## near-interface oxygen vacancy in a-La2O3/a-HfO2, 2.2 Å from interface 2 in a-HfO2, coordinated by 4 Hf, E_F at the a-La2O3 VBM, chemical potential referenced to O2 molecules
r²SCAN results
remark: one site in one model; not checked against measurements
formation energy (charge +1): 3.94 eV
formation energy (charge 0): 6.53 eV
formation energy (charge -1): 9.85 eV
formation energy (charge -2): 13.22 eV